Simulation summary

With Boltzmann equation in r2SCAN+U, we obtain for MgMnTi2O6 [R3] (remark: without scattering by spins) a r2SCAN+U Boltzmann-transport phonon thermal conductivity anisotropy factor (highest/lowest direction) at room temperature of 1.12, a r2SCAN+U BTE phonon thermal conductivity κph in the direction of poorest heat conduction at room temperature of 7.62 W m⁻¹ K⁻¹ and an average lattice thermal conductivity at room temperature from the Boltzmann transport equation with r2SCAN+U of 8.25 W m⁻¹ K⁻¹.